We ran r2SCAN+U on Sr2MnSn2O8 (C2/m) and found that its rms vibrational amplitude of Sn in the a direction at 298 K is 0.073 Å, its b-axis RMS displacement of Sn at 298 K is 0.058 Å, its 298 K rms displacement ⟨u_c²⟩^(1/2) of tin atoms is 0.066 Å, its rms vibrational amplitude of O in the a direction at 298 K is 0.082 Å, its b-axis RMS displacement of O at 298 K is 0.079 Å and its 298 K rms displacement ⟨u_c²⟩^(1/2) of oxygen atoms is 0.083 Å. When RhErSr3O6 (R-3c) is calculated with DFT (r2SCAN), the 298 K rms displacement ⟨u_c²⟩^(1/2) of strontium atoms is 0.074 Å, the rms displacement of Sr perpendicular to c at 298 K is 0.074 Å, the 298 K rms displacement ⟨u_c²⟩^(1/2) of erbium atoms is 0.057 Å, the rms displacement of Er perpendicular to c at 298 K is 0.064 Å, the 298 K rms displacement ⟨u_c²⟩^(1/2) of rhodium atoms is 0.051 Å and the rms displacement of Rh perpendicular to c at 298 K is 0.057 Å. We ran DFT (r2SCAN) on CaMg3C4O12 (R32) and found that its 298 K rms displacement ⟨u_c²⟩^(1/2) of calcium atoms is 0.094 Å, its rms displacement of Ca perpendicular to c at 298 K is 0.095 Å, its 298 K rms displacement ⟨u_c²⟩^(1/2) of magnesium atoms is 0.088 Å, its rms displacement of Mg perpendicular to c at 298 K is 0.076 Å, its 298 K rms displacement ⟨u_c²⟩^(1/2) of carbon atoms is 0.086 Å and its rms displacement of C perpendicular to c at 298 K is 0.074 Å. When VNaRb2F6 (R-3m) is calculated with r2SCAN+U, the 298 K rms displacement ⟨u_c²⟩^(1/2) of rubidium atoms is 0.120 Å, the rms displacement of Rb perpendicular to c at 298 K is 0.119 Å, the 298 K rms displacement ⟨u_c²⟩^(1/2) of sodium atoms is 0.102 Å, the rms displacement of Na perpendicular to c at 298 K is 0.102 Å, the 298 K rms displacement ⟨u_c²⟩^(1/2) of vanadium atoms is 0.083 Å and the rms displacement of V perpendicular to c at 298 K is 0.083 Å. We ran r2SCAN+U on Ag2FeF5 (Immm) and found that its rms vibrational amplitude of Ag in the a direction at 298 K is 0.111 Å, its b-axis RMS displacement of Ag at 298 K is 0.142 Å, its 298 K rms displacement ⟨u_c²⟩^(1/2) of silver atoms is 0.138 Å, its rms vibrational amplitude of Fe in the a direction at 298 K is 0.078 Å, its b-axis RMS displacement of Fe at 298 K is 0.091 Å and its 298 K rms displacement ⟨u_c²⟩^(1/2) of iron atoms is 0.112 Å. When CuHo2Ge4O12 (P-1) is calculated with DFT (r2SCAN), the rms vibrational amplitude of Ho in the a direction at 298 K is 0.081 Å, the b-axis RMS displacement of Ho at 298 K is 0.067 Å, the 298 K rms displacement ⟨u_c²⟩^(1/2) of holmium atoms is 0.074 Å, the rms vibrational amplitude of Cu in the a direction at 298 K is 0.090 Å, the b-axis RMS displacement of Cu at 298 K is 0.107 Å and the 298 K rms displacement ⟨u_c²⟩^(1/2) of copper atoms is 0.083 Å. We ran DFT (r2SCAN) on tetragonal tantalum (P-42_1m) and found that its 298 K rms displacement ⟨u_c²⟩^(1/2) of tantalum atoms is 0.069 Å and its rms displacement of Ta perpendicular to c at 298 K is 0.064 Å. When SnCaO2S (P4mm) is calculated with DFT (r2SCAN), the 298 K rms displacement ⟨u_c²⟩^(1/2) of sulfur atoms is 0.075 Å and the rms displacement of S perpendicular to c at 298 K is 0.101 Å. When Mo3ScZnO8 (Cc) is calculated with r2SCAN+U, the rms vibrational amplitude of Zn in the a direction at 298 K is 0.078 Å, the b-axis RMS displacement of Zn at 298 K is 0.077 Å, the 298 K rms displacement ⟨u_c²⟩^(1/2) of zinc atoms is 0.079 Å, the rms vibrational amplitude of Sc in the a direction at 298 K is 0.075 Å, the b-axis RMS displacement of Sc at 298 K is 0.075 Å and the 298 K rms displacement ⟨u_c²⟩^(1/2) of scandium atoms is 0.067 Å. We ran r2SCAN+U+rVV10 on FeCs3Br5 (I4/mcm) and found that its 298 K rms displacement ⟨u_c²⟩^(1/2) of cesium atoms is 0.183 Å, its rms displacement of Cs perpendicular to c at 298 K is 0.170 Å, its 298 K rms displacement ⟨u_c²⟩^(1/2) of iron atoms is 0.137 Å, its rms displacement of Fe perpendicular to c at 298 K is 0.173 Å, its 298 K rms displacement ⟨u_c²⟩^(1/2) of bromine atoms is 0.185 Å and its rms displacement of Br perpendicular to c at 298 K is 0.188 Å. When BaGeSiS4 (P2_1/m) is calculated with r2SCAN+rVV10, the rms vibrational amplitude of Si in the a direction at 298 K is 0.113 Å, the b-axis RMS displacement of Si at 298 K is 0.100 Å, the 298 K rms displacement ⟨u_c²⟩^(1/2) of silicon atoms is 0.108 Å, the rms vibrational amplitude of S in the a direction at 298 K is 0.132 Å, the b-axis RMS displacement of S at 298 K is 0.123 Å and the 298 K rms displacement ⟨u_c²⟩^(1/2) of sulfur atoms is 0.121 Å. We ran r2SCAN+rVV10 on NbAg3Se2S2 (Cmm2) and found that its rms vibrational amplitude of Ag in the a direction at 298 K is 0.182 Å, its b-axis RMS displacement of Ag at 298 K is 0.183 Å, its 298 K rms displacement ⟨u_c²⟩^(1/2) of silver atoms is 0.184 Å, its rms vibrational amplitude of Nb in the a direction at 298 K is 0.108 Å, its b-axis RMS displacement of Nb at 298 K is 0.107 Å and its 298 K rms displacement ⟨u_c²⟩^(1/2) of niobium atoms is 0.109 Å.